Calculated properties

compound; system; method; remark; result
Ge(111), with one H on each top Ge atom; etch step (*Ge)GeH(OH)2 → *GeH + Ge(OH)2(g) (Ge(OH)2 leaving), 1.25 nm² cell; r2SCAN+rVV10; this method missed its lab check on barriers; "activation barrier 1.87 eV; reverse barrier (from the adsorbed products) 1.21 eV"
α-cristobalite SiO2(101) with 4.9 F atoms per nm²; "etch step (*O)SiF3 + F(g) → *O• + SiF4(g) (F• breaking the last Si-O back bond, from the Si side; once the site has reacted with 2 HF), 1.63 nm² surface cell"; RPBE//r2SCAN+rVV10; "r2SCAN+rVV10 missed its lab check on barriers; a barrierless path may exist; semilocal DFT tends to lower or remove radicals' barriers"; "activation barrier (from the adsorbed state) 0.03 eV; transition-state energy (relative to the separated reactants) 0.07 eV; reverse barrier (from the adsorbed products) 1.33 eV; overall barrier (largest rise from any state to a later one, desorption included) 0.07 eV"
(2×1)-reconstructed Si(100) carrying one I on every dimer atom; etch step (*Si)2(*SiI)SiI + I(g) → Si-I-Si, with the radical bridging the two atoms whose bond has parted (I• breaking the Si-Si back bond), 1.18 nm² surface cell; RPBE//r2SCAN+rVV10; "r2SCAN+rVV10 missed its lab check on barriers; a higher saddle may lie on the way; a lower path may exist; includes the strain of a crowded layer; its electronic state is in doubt; semilocal DFT tends to lower or remove radicals' barriers; the saddle may be that of another motion"; "activation barrier (from the adsorbed state) 1.81 eV; reverse barrier (from an intermediate) 0.15 eV; overall barrier (largest rise from any state to a later one) 1.91 eV"
β-Si3N4(10-10) with surface group densities of 4.5 nm⁻² for NH2 and 4.5 nm⁻² for NH; etch step (*N)3SiF + HF(g) + NH3(g) → (*N)2SiF2 + *NH + NH3(g) (HF breaking the Si-N back bond, with NH3 as the proton's relay), 1.32 nm² surface cell; HSE06-D3(BJ)//r2SCAN+rVV10 with a ωB97M-V cluster correction; r2SCAN+rVV10 missed its lab check on barriers; "activation barrier (from the adsorbed state) 1.27 eV; transition-state energy (relative to the separated reactants) -0.04 eV; reverse barrier (from the adsorbed products) 0.70 eV"